First-principles data

* IrTi in No. 65: HSE06 polycrystalline shear wave velocity 2.565 km/s, Debye characteristic temperature from elastic data 350.0 K
* Ag2RbKCs2P2 in No. 6: PBEsol polycrystalline shear wave velocity 1.445 km/s, Debye characteristic temperature from elastic data 153.0 K
* Hg2SiSe2S2 in No. 1: PBEsol polycrystalline shear wave velocity 1.717 km/s, Debye characteristic temperature from elastic data 197.2 K
* titanium dioxide(B) in No. 12: r²SCAN polycrystalline shear wave velocity 4.287 km/s, Debye characteristic temperature from elastic data 627.4 K; vs experiment: TiO2 (phase not stated): transverse speed of sound 5.13 km/s (298 K); TiO2 (tetragonal): Debye temperature 760 K (single crystal)
* WRu2Cu in Pmmm: HSE06 polycrystalline shear wave velocity 3.039 km/s, Debye characteristic temperature from elastic data 423.3 K
* K2HSeI in No. 11: PBEsol polycrystalline shear wave velocity 1.377 km/s, Debye characteristic temperature from elastic data 144.3 K
* Ca6Se4S in No. 5: PBEsol polycrystalline shear wave velocity 3.024 km/s, Debye characteristic temperature from elastic data 334.3 K
* Ce2TeH4 in No. 166: PBEsol polycrystalline shear wave velocity 2.576 km/s, Debye characteristic temperature from elastic data 347.1 K
* CdSr2Si in No. 38: HSEsol polycrystalline shear wave velocity 2.295 km/s, Debye characteristic temperature from elastic data 240.7 K
* Cd2Mg3ZnSe6 in P1: HSE06 polycrystalline shear wave velocity 2.059 km/s, Debye characteristic temperature from elastic data 230.5 K
* Pd4La2MgLi3 in No. 21: PBEsol polycrystalline shear wave velocity 1.747 km/s, Debye characteristic temperature from elastic data 217.4 K
* Pt3S2O2Te2 in No. 8: r²SCAN polycrystalline shear wave velocity 1.854 km/s, Debye characteristic temperature from elastic data 233.5 K